| crystal | space group | system | functional | result |
|---|---|---|---|---|
| rhombohedral H3OBr | #160 | Cl substitutional on O, 1 in 9 | PBEsol+D3(BJ) | calculated widest band gap in the vicinity of the Fermi level 4.071 eV; calculated energy gap between occupied and unoccupied states 0.000 eV |
| trigonal Hf2ZrS4Se2 | #156 | I substitutional on Se (next to 3 Hf), 1 in 8 | DD-r²SCANH | calculated widest band gap in the vicinity of the Fermi level 0.970 eV; calculated energy gap between occupied and unoccupied states 0.000 eV |
| SnSi3 | P1 | - | r2SCAN | calculated widest band gap in the vicinity of the Fermi level 0.513 eV; calculated energy gap between occupied and unoccupied states 0.513 eV |
| tetragonal Zr3GeO8 | #121 | Ag substitutional on Zr (8-fold site), 1 in 6 | DD-r²SCANH | calculated widest band gap in the vicinity of the Fermi level 4.440 eV; M_tot per cell 1 μ_B; highest spin magnetic moment among all atomic sites 0.281 μ_B |
| rhombohedral HgGaSbTe | #160 | - | HSE06 | calculated widest band gap in the vicinity of the Fermi level 0.290 eV; calculated energy gap between occupied and unoccupied states 0.290 eV |
| monoclinic BiGaO3 | #8 | - | HSE12 | calculated widest band gap in the vicinity of the Fermi level 3.681 eV; calculated energy gap between occupied and unoccupied states 3.681 eV |
| In3AlP2As2 | Amm2 | - | HSE06 | calculated widest band gap in the vicinity of the Fermi level 1.298 eV; calculated energy gap between occupied and unoccupied states 1.298 eV |
| Ga4BAs5 | I-4 | neutral B interstitial, 40-atom cell | PBEsol | calculated widest band gap in the vicinity of the Fermi level 0.787 eV; calculated energy gap between occupied and unoccupied states 0.000 eV |
| triclinic In7GaSe6S2 | #1 | neutral missing Se atom (site 3 of 6), 32-atom cell | HSE06+D3(BJ) | calculated widest band gap in the vicinity of the Fermi level 0.934 eV; calculated energy gap between occupied and unoccupied states 0.934 eV |
| monoclinic CaGaI3 | #12 | neutral missing Ca atom, 30-atom cell | PBE0 | calculated widest band gap in the vicinity of the Fermi level 2.867 eV; calculated energy gap between occupied and unoccupied states 2.867 eV |
| CaCu3Sn4O12 | Im-3 | - | OFR2 | calculated widest band gap in the vicinity of the Fermi level 1.098 eV; calculated energy gap between occupied and unoccupied states 1.098 eV |
| monoclinic Lu2TiO5 | #11 | neutral missing O atom (next to 2 Lu and 2 Ti), 32-atom cell | DSH | calculated widest band gap in the vicinity of the Fermi level 3.704 eV; calculated energy gap between occupied and unoccupied states 2.406 eV |